Calculated properties

When Zr_{Y} in yttrium silver magnesium fluoride YAgMgF6 in #102 is calculated with r2SCAN with HSE06 band edges, the number of unpaired electrons (q = +1) is 0.00, the number of unpaired electrons (q = 0) is 1 and the number of unpaired electrons (q = -1) is 0.00.